DFT results

Crystal; System; Method; Remark; Result
gaseous BMeBr2; name: dibromo(methyl)borane; r²SCAN-D4//ωB97X-D3(BJ); not checked against measurements; "adiabatic electron affinity 0.53 eV; anion vertical detachment energy 1.54 eV"
germanium–tantalum neutral-atom pair in isolation; lowest electronic state found, relative to the separate atoms; scalar-relativistic ωB97M-V; not checked against measurements; "interaction energy (0.35 Å apart) 8111.8 eV; interaction energy (0.4 Å apart) 5484.7 eV; interaction energy (0.45 Å apart) 3845.2 eV; interaction energy (0.5 Å apart) 2764.9 eV; interaction energy (0.6 Å apart) 1468.8 eV; interaction energy (0.7 Å apart) 803.4 eV"